DFT results

Compound & Space group & Theory & Result \\
\hline
TaNb2W & Fm-3m & DFT (r2SCAN) & states at the Fermi level per eV per atom of its element (Ta 5d) 1.06; states at the Fermi level per eV per atom of its element (Nb 4d) 0.85; states at the Fermi level per eV per atom of its element (W 5d) 0.70 \\
CuPtSc₂ & Fm-3m & DFT (r2SCAN) & states at the Fermi level per eV per atom of its element (Sc 3d) 0.64; states at the Fermi level per eV per atom of its element (Pt 5d) 0.18; states at the Fermi level per eV per atom of its element (Cu 3d) 0.12 \\
CoFe₂Ni₉ & P4/mmm & DFT (r2SCAN) & nearest neighbours (Co–Ni) 2.47 Å; nearest neighbours (Fe–Ni) 2.47 Å; nearest neighbours (Ni–Ni) 2.47 Å \\
P₄Rb₅ & C2/m & r²SCAN+rVV10 shifted to the HSE06 gap & theoretical onset above band gap 0.20 eV; onset of direct absorption at 10 per μm 0.87 eV; direct absorption at 589 nm 2.3 per μm; efficiency of an ideal solar cell 0.5 μm thick by direct absorption 17.3 % \\
As₂CrCuSr & I-4m2 & DFT (r2SCAN) & unscreened plasma energy of free electrons 2.97 eV; least unscreened plasma energy over polarisations 2.50 eV; lowest plasmon 14.79 eV; sunlight absorbed by an opaque piece 63 %; daylight through a 10 nm film 46 %; width of hyperbolic range 0.00 eV \\
cubic Laves phase Cr₂Nb & - & DFT (r2SCAN) & states at the Fermi level 0.99 per eV per atom \\
AlC₄Ti₈ & I4/m & DFT (r2SCAN) & elastic constant (C11) 209 GPa; elastic constant (C12) 153 GPa; elastic constant (C13) 80.2 GPa; elastic constant (C33) 346 GPa; elastic constant (C44) 112 GPa; elastic constant (C66) 102 GPa \\
AgCl₄Cs₂Cu & Fddd & r²SCAN+rVV10 & nearest neighbours (Cu–Cl) 2.38 Å; nearest neighbours (Ag–Cl) 2.55 Å; nearest neighbours (Cs–Cl) 3.36 Å \\